Simulation summary

[DFT-r2SCAN] NbTi₂Hf₂N₅ (R3m), substitutional Ta impurity at the Nb site (Ta_Nb), 1 out of 4: DOS within ~0.4 eV of EF = 0.369 states/eV per atom
[DFT-PBE] Nb₆CN₂ (P312): DOS within ~0.4 eV of EF = 0.384 states/eV per atom, alloy formation enthalpy from the P3̄1m parent compounds Nb₂N and Nb₂C = -21.80 meV atom⁻¹
[r²SCAN+rVV10] Mo₃TaS₈ (P6̄m2), substitutional Re impurity at the Mo site (Re_Mo) (site 1 of 2), 1 out of 9: DOS within ~0.4 eV of EF = 0.275 states/eV per atom
[DFT-PBEsol] rock-salt ScP (Fm3̄m), neutral O at an interstitial site (Oᵢ), 32 atoms per supercell: DOS within ~0.4 eV of EF = 0.150 states/eV per atom
[r²SCAN+D3(BJ)] TaTiSi₂ (P6̄m2), neutral Si monovacancy (V_Si), 36 atoms per supercell: DOS within ~0.4 eV of EF = 0.535 states/eV per atom
[r²SCAN+rVV10] orthorhombic WTe₂: DOS within ~0.4 eV of EF = 0.251 states/eV per atom
[rev-vdW-DF2] PtTiSe₂Te₂ (Pm), neutral Ti self-interstitial (Tiᵢ), 24 atoms per supercell: DOS within ~0.4 eV of EF = 0.380 states/eV per atom
[SCAN] WTaTe₄ (P6̄m2), neutral Ta-on-W antisite (Ta_W), 24 atoms per supercell (remark: doubtful): DOS within ~0.4 eV of EF = 0.568 states/eV per atom
[DFT-PBE] SnSi₄CGe₄ (Cm): DOS within ~0.4 eV of EF = 0.107 states/eV per atom
[DFT-PBE] CuSr₂AsO₆ (Fm3̄m), neutral Cu monovacancy (V_Cu), 40 atoms per supercell (remark: doubtful): DOS within ~0.4 eV of EF = 0.656 states/eV per atom
[DFT-PBEsol] delta′-NbN (P6₃/mmc): DOS within ~0.4 eV of EF = 0.206 states/eV per atom
[DFT (LDA)] Cu₇Ir (P4/mmm): DOS within ~0.4 eV of EF = 0.482 states/eV per atom
[DFT-PBE] CaCu5-type Ni₅La, substitutional Y impurity at the La site (Y_La), 25% Y substitution: DOS within ~0.4 eV of EF = 1.113 states/eV per atom, spin polarization near EF = -33.11 %, net spin magnetisation per cell = 5.699 μ_B, largest single-site spin moment (m_max) = 0.361 μ_B
[DFT-PBE] IrO₂ (P4₂/mnm): DOS within ~0.4 eV of EF = 0.497 states/eV per atom, intraband plasma frequency ωp (isotropic average) = 3.765 eV, ωp (basal plane) = 4.066 eV, c-axis Drude plasma frequency = 3.079 eV, mean ρ0 × λ over crystal directions = 12.15 10⁻¹⁶ Ω m², ab-plane ρ × λ = 10.86 10⁻¹⁶ Ω m²
[DFT-PBEsol] PbSiGe₂ (P3m1), neutral Si-on-Ge antisite (Si_Ge) (next to 3 Ge and 1 Pb), 32 atoms per supercell (remark: doubtful): DOS within ~0.4 eV of EF = 0.136 states/eV per atom
[MS2] CSi₃ (P4̄m2), substitutional As impurity at the C site (As_C), 25% As substitution: DOS within ~0.4 eV of EF = 0.146 states/eV per atom
[DFT-PBE] HgPtMgSi (P6₃mc), substitutional Al impurity at the Hg site (Al_Hg), 1 out of 8: DOS within ~0.4 eV of EF = 0.359 states/eV per atom
[DFT-PBE] alpha-Sn (Fd3̄m): DOS within ~0.4 eV of EF = 0.101 states/eV per atom
[DFT-PBEsol] ordered Hf₀.₂Ti₀.₈N (R3̄m), substitutional O impurity at the N site (O_N) (site 2 of 3), 1 out of 20: DOS within ~0.4 eV of EF = 0.384 states/eV per atom
[DFT-r2SCAN] Ni₃CoHf₂Si₄ (Cm): DOS within ~0.4 eV of EF = 0.588 states/eV per atom
[DFT-r2SCAN] ReMoO6 (P4mm), neutral H interstitial, 32-atom cell: DOS within ~0.4 eV of EF = 0.192 states/eV per atom
[DFT-PBEsol] MnTiBa₂O₆ (P4/mmm) (remark: not the ground state; doubtful): DOS within ~0.4 eV of EF = 0.103 states/eV per atom, spin polarization near EF = 86.74 %
[WC] PdRuSi₄ (R3̄m), neutral Pd monovacancy (V_Pd), 24 atoms per supercell: DOS within ~0.4 eV of EF = 0.370 states/eV per atom
[DFT (LDA)] Hf₃SSe₂Te₃ (P3m1): DOS within ~0.4 eV of EF = 0.243 states/eV per atom
[r²SCAN+rVV10] GaHf₂Sb₃ (P4̄m2), substitutional Pb impurity at the Ga site (Pb_Ga), 1 out of 4: DOS within ~0.4 eV of EF = 0.348 states/eV per atom
[r²SCAN+D3(BJ)] MoTiS₄ (R3m), substitutional P impurity at the S site (P_S) (site 2 of 4), 1 out of 16: DOS within ~0.4 eV of EF = 0.176 states/eV per atom
[DFT-PBEsol] C15 Ni₂Zr, substitutional Ti impurity at the Zr site (Ti_Zr), 12.5% Ti substitution: DOS within ~0.4 eV of EF = 1.050 states/eV per atom
[DFT-PBEsol] Si₂CGe (R3m): DOS within ~0.4 eV of EF = 0.206 states/eV per atom
[DFT-PBE] Al₁₀CoMo (R3̄), substitutional Pt impurity at the Co site (Pt_Co), 1 out of 4: DOS within ~0.4 eV of EF = 0.463 states/eV per atom
[RPBE] Mo₃VN₄ (P3̄m1), neutral Mo-on-vanadium antisite (Mo_V), 32 atoms per supercell: DOS within ~0.4 eV of EF = 0.408 states/eV per atom
[DFT-r2SCAN] Al₃Th (P6₃/mmc): DOS within ~0.4 eV of EF = 0.467 states/eV per atom, ω_max(Γ) of the simulation cell = 328.9 cm^-1
[DFT-PBE] TaVN2 (P-6): DOS within ~0.4 eV of EF = 0.231 states/eV per atom